Q: What does r²SCAN give for ZnC4H4S4 [C2]?
A: The average S-site bond length (first coordination sphere) is 1.684 Å.

Task: estimate the HSE06 result for InAlS<sub>3</sub> [Cc].
Answer: average S-site bond length (first coordination sphere) 2.373 Å

Q: What does PBEsol give for NaC2S2 [C2/m]?
A: The average S-site bond length (first coordination sphere) is 1.660 Å.

Task: estimate the HSE06 result for Rb<sub>2</sub>PbCd<sub>2</sub>S<sub>4</sub> [C2/m].
Answer: average S-site bond length (first coordination sphere) 2.583 Å

Q: What does r²SCAN give for Sc<sub>2</sub>S<sub>3</sub> (scandium(III) sulfide) [P2<sub>1</sub>/m]?
A: The average S-site bond length (first coordination sphere) is 2.603 Å.

Q: What does HSE06 give for RbCsI2S6 [Pm]?
A: The average S-site bond length (first coordination sphere) is 2.296 Å.

Task: estimate the r²SCAN result for SrGa<sub>4</sub>S<sub>7</sub> [C2/c].
Answer: average S-site bond length (first coordination sphere) 2.281 Å

Task: estimate the r²SCAN result for ordered PbGe<sub>0.5</sub>Si<sub>0.5</sub>S<sub>4</sub> [C2/m].
Answer: average S-site bond length (first coordination sphere) 2.611 Å

Q: What does PBEsol give for InAu<sub>2</sub>AsS<sub>4</sub> [P1] (at the lattice parameters of InAu<sub>2</sub>AsSe<sub>4</sub>)?
A: The average S-site bond length (first coordination sphere) is 2.514 Å.

Task: estimate the HSE06 result for Ba2GeS4 [P21/m].
Answer: average S-site bond length (first coordination sphere) 2.209 Å